CsKCl2O8 in R-3m, No. 166
functional: DFT-r2SCAN
shear modulus: 6 GPa
Young's modulus: 17 GPa